Calculated properties

CoRhNi$_4$Al$_8$ (P2/m)
functional: r²SCAN-L
remark: doubtful: it includes the strain energy of another functional's geometry
energy of mixing from CoNi2Al4 and RhNi2Al4 in the R-3m structure: 2.116 meV/atom